PtPdGe₄ in P4/mmm, #123, on the lattice of PtPdSn4 by PET-OMAD-S (machine-learned potential) => lowest optical phonon at the zone centre (negative if imaginary) 35.10 cm⁻¹
YInSc₂Al₂N₆ in Cm, #8 by GGA-PBEsol => lowest optical phonon at the zone centre (negative if imaginary) 132.3 cm⁻¹, mean electronic relative permittivity 8.554, long-wavelength refractive index (mean over directions) 2.925
InGa₃P₂Sb₂ in P4̄m2, #115, -1% biaxial strain in the (001) plane by HSE => lowest optical phonon at the zone centre (negative if imaginary) 52.88 cm⁻¹
Co₂GeS₄ in I4̄2m, #121, on the lattice of Mn2GeS4 by PET-OMat-S (machine-learned potential) (remark: doubtful: it relaxed to a cell whose proportions differ from the given one's by over 8%) => lowest optical phonon at the zone centre (negative if imaginary) 100.7 cm⁻¹
CoGe2 in Cmce, -1.5% biaxial strain in the (100) plane by GGA-PBEsol => lowest optical phonon at the zone centre (negative if imaginary) 116.7 cm⁻¹
Rb₂CsTeH in P4/mmm, #123 by GGA-PBEsol => lowest optical phonon at the zone centre (negative if imaginary) 32.30 cm⁻¹, mean electronic relative permittivity 4.210, long-wavelength refractive index (mean over directions) 2.052, birefringence (extraordinary less ordinary index) -0.002
Sr2In2O5 in P4/mmm by HSE => lowest optical phonon at the zone centre (negative if imaginary) -85.61 cm⁻¹
In₄AlP₂Sb₃ in R3m, #160 by GGA-PBEsol => lowest optical phonon at the zone centre (negative if imaginary) 26.86 cm⁻¹